Simulation summary

formula & case & theory & remark & result \\
\hline
the gas-phase reaction RhCp(CO)(py) → RhCp(CO) + pyridine & py: pyridine & r2SCAN-D4//PBE0-D3(BJ) & not checked against measurements; the program warned about an electronic state; a ground state's spin is unsure & bond dissociation enthalpy at 298 K 158.3 kJ/mol \\
cubic diamond (carbon) & interstitial magnesium, charge +2, no free-carrier scattering, 1e20 defects/cm³ & PBEsol (partly with r2SCAN force constants) + T-matrix and Boltzmann transport & the same calculation in r2SCAN missed its lab check on dopants that give free carriers; from a small supercell, whose images affect the defect strongly & mean phonon-defect scattering rate (4 THz) 1.5 ns⁻¹; mean phonon-defect scattering rate (6 THz) 11 ns⁻¹; mean phonon-defect scattering rate (8 THz) 65 ns⁻¹; mean phonon-defect scattering rate (12 THz) 340 ns⁻¹; mean phonon-defect scattering rate (16 THz) 170 ns⁻¹; mean phonon-defect scattering rate (24 THz) 250 ns⁻¹ \\
wurtzite CoO(0001) with 5.7 bridging OH per nm² (a model of cobalt's native oxide) & reaction [C4H9S]* + Ru(EtCp)2 → EtCp* + [C4H9S]Ru(EtCp) (Ru(EtCp)2 = bis(ethylcyclopentadienyl)ruthenium) at a full inhibitor layer of butanethiol (bound by BuSH + OH* → C4H9S* + H2O; 5.7 per nm²), 1.40 nm² cell, gas at 10 Pa & transition-state theory on HSE06-D3(BJ)//r2SCAN+rVV10 & not checked against measurements; a structure isn't fully relaxed; from a constrained structure, not a true saddle; the final products' energy is unknown; with estimated vibrations & log10 of the net rate per site in s⁻¹, ignoring competing reactions (150 °C) -115.2; log10 of the net rate per site in s⁻¹, ignoring competing reactions (250 °C) -93.5; log10 of the net rate per site in s⁻¹, ignoring competing reactions (350 °C) -78.6 \\
CHNH adsorbed on Ni(111) & - & RPBE//rev-vdW-DF2 & the same calculation in rev-vdW-DF2 missed its lab check & formation energy (against CH4(g), NH3(g) and H2(g)) 2.12 eV \\
CH₃NC(CH₃)NCH₂ on the Sc/Si-terminated ScSi(010) surface (c < a < b setting) & - & rev-vdW-DF2 & the program warned about an electronic state & zero-point energy change on adsorption 0.01 eV; net Bader charge on the adsorbate -1.26 e; work function change on adsorption (one adsorbate per 1.16 nm²) -0.06 eV; highest harmonic wavenumber of the adsorbate 3050 cm-1 \\
gaseous LaCl2(NEtMe) & name: dichloro(ethylmethylamido)lanthanum & ωB97X-D3(BJ) & - & Hirshfeld charge on the La atom 0.89 e; Hirshfeld charge on each Cl atom -0.36 e; Hirshfeld charge on the ethylmethylamido ligand -0.17 e \\
gas-phase reaction Al(SiCl3)Cl2 → AlCl2 + SiCl3 & - & PBE0-D3(BJ) & not checked against measurements & bond dissociation enthalpy at 298 K 278.5 kJ/mol; reaction entropy at 298 K and 1 bar 159 J/(mol K) \\
Y,Si-codoped polar orthorhombic (Pca2_1) ZrO₂ with Y on 6.25% and Si on 3.12% of the cation sites and compensating vacancies on 1.56% of the O sites & stress-free, one quasi-random Zr29Y2SiO63 cell & HSE06 hybrid DFT & not checked against measurements & Hill bulk modulus 191 GPa; Hill shear modulus 90 GPa \\